{"formula": "tetragonal Pb2ZrTiO6", "sg": "P4/mmm, No. 123", "xc": "DFT-PBE", "calculated smallest direct gap [eV]": 2.287}
{"formula": "tetragonal K3TaO8", "sg": "I-42m, No. 121", "case": "(001) biaxial strain, ε∥ = +1.6%, ε⊥ = 0", "xc": "DFT-r2SCAN", "mean distance to the nearest neighbour [Å]": 1.856, "shortest distance from Ta to its first shell of neighbours [Å]": 2.011, "longest distance from Ta to its first shell of neighbours [Å]": 2.064}
{"formula": "GaSe", "case": "sheet", "xc": "HSE06@PBE", "ionization potential [eV]": 6.32}
{"formula": "orthorhombic Ba2SnTiO6", "sg": "Amm2, No. 38", "case": "[001] axis strained by +1.5%, remaining dimensions unchanged", "xc": "HSE06+D3(BJ)", "calculated smallest direct gap [eV]": 4.238}